Computed values

| formula | space group | functional | result |
|---|---|---|---|
| Pd$_{3}$SrB | I4mm | r²SCAN | closest Pd–B contact distance 2.09 angstrom; closest Sr–Pd contact distance 2.93 angstrom |
| Ni$_{2}$FeLa$_{6}$ | P2$_{1}$/c | r²SCAN | closest La–Fe contact distance 2.58 angstrom; closest La–Ni contact distance 2.81 angstrom |
| IrY$_{2}$NaO$_{6}$ | P2$_{1}$/c | r²SCAN | closest Ir–O contact distance 1.93 angstrom; closest Na–O contact distance 2.20 angstrom; closest Y–O contact distance 2.22 angstrom |
| Ru$_{5}$V$_{4}$Ti | P4/mmm | r²SCAN | closest V–Ru contact distance 2.60 angstrom; closest Ti–Ru contact distance 2.63 angstrom |
| ScGeSe$_{3}$ | Cmc2$_{1}$ | r2SCAN+rVV10 | closest Ge–Se contact distance 2.47 angstrom; closest Sc–Se contact distance 2.66 angstrom |
| PdCa$_{4}$N$_{2}$ | Cmcm | r²SCAN | closest Ca–N contact distance 2.40 angstrom; closest Ca–Pd contact distance 2.87 angstrom |
| orthorhombic Nd₂NiB₁₀ | No. 55 | r²SCAN | first-neighbor distance r(B–B) 1.68 angstrom; closest Ni–B contact distance 2.10 angstrom; closest Nd–B contact distance 2.88 angstrom |
| Li2Ga7 | Cm | r²SCAN | first-neighbor distance r(Ga–Ga) 2.44 angstrom; closest Li–Ga contact distance 2.58 angstrom |
| CeBi2O4Te | P4/mmm | r2SCAN+U | closest Bi–O contact distance 2.31 angstrom; closest Ce–O contact distance 2.39 angstrom; closest Bi–Te contact distance 3.45 angstrom |
| Tc$_{3}$Nb$_{2}$Zr | P4/mmm | r²SCAN | closest Nb–Tc contact distance 2.73 angstrom; closest Zr–Tc contact distance 2.84 angstrom |
| PdRb$_{2}$O$_{2}$ | Immm | r²SCAN | closest Pd–O contact distance 2.07 angstrom; closest Rb–O contact distance 2.88 angstrom |
| PdC$_{6}$N$_{4}$H$_{8}$Cl$_{2}$ | P-1 | r2SCAN+rVV10 | closest N–H contact distance 1.02 angstrom; closest C–H contact distance 1.08 angstrom; closest C–N contact distance 1.34 angstrom; closest Pd–N contact distance 2.02 angstrom; closest Pd–Cl contact distance 2.32 angstrom |
| C$_{12}$H$_{28}$Cl$_{2}$CuN$_{4}$O$_{2}$ | P-1 | r2SCAN+rVV10 | closest N–H contact distance 1.02 angstrom; closest H–C contact distance 1.09 angstrom; closest C–O contact distance 1.43 angstrom; closest N–C contact distance 1.46 angstrom; closest N–Cu contact distance 1.97 angstrom; closest Cu–Cl contact distance 2.38 angstrom |
| NiZnTl$_{2}$F$_{6}$ | P4/mmm | r2SCAN+U | closest Ni–F contact distance 2.04 angstrom; closest Zn–F contact distance 2.05 angstrom; closest Tl–F contact distance 2.90 angstrom |
| Mo$_{3}$KS$_{3}$ | P6$_{3}$/m | r²SCAN | closest Mo–S contact distance 2.49 angstrom; closest K–S contact distance 3.42 angstrom |
| Pd$_{9}$Sc$_{2}$Sb | P4/mmm | r²SCAN | closest Sc–Pd contact distance 2.78 angstrom; first-neighbor distance r(Pd–Pd) 2.80 angstrom; closest Pd–Sb contact distance 2.82 angstrom |